Computed values

Within HSE06 hybrid DFT, Sr on La's site next to a vacancy of O in hexagonal La2O3 (P-3m1) (charge 0, spin 1/2, on the O site with 6 La at a mean 2.73 Å, about Cs symmetry, nucleus: La with 6 O at 2.30 to 2.76 Å, 3.93 Å from the atom with the most spin, mean of 2 alike) (remark: the isotropic part lacks core polarization) is found to have a lanthanum-139 principal hyperfine constant closest to zero of 123 MHz, a middle eigenvalue of the ¹³⁹La hyperfine interaction tensor (ordered by absolute value) of 124 MHz and a ¹³⁹La A-tensor principal component (largest in magnitude) of 190 MHz.